LuTlSe₂ in R-3m was studied in PBE0, where its calculated max. energy gap near EF equals 2.135 eV and its calculated E_gap (HOMO-LUMO) equals 2.135 eV.

HfZrTi₂O₈ in P422 was studied in hybrid DFT (HSE06), where its calculated electronic band gap equals 4.6 eV.

Within DFT-LDA, a neutral Mo vacancy (site 2 of 2) in MoN in P63/mmc (32-atom cell, Mo-rich) is found to have a formation enthalpy of 0.6 eV.

Within hybrid DFT (HSE06), InGa₃PAs₂Sb in Pm (remark: doubtful: the step to a band edge, which was taken from another method's bands, may not hold here) is found to have a calculated electronic band gap of 0.0 eV.